DFT results

crystal, system, method, remark, lower end of the Ru–Ru bond-length range [Å], largest bonded Ru–Ru distance [Å], smallest r(Ru–C) to the adsorbed species [Å], longest Ru–C(ads) bond length [Å]
bare Ru(0001), "surface Ru atom (bonded to 9 Ru, and to 2 C of the adsorbate; 0.1 Å above the adsorbate-free surface's top heavy atom) beside intact adsorbed Ru(acac)3, coverage 0.63 per nm²", r2SCAN+rVV10, "partly dissociated, with a bond stretched by over 18%", 2.59, 2.86, 2.18, 2.24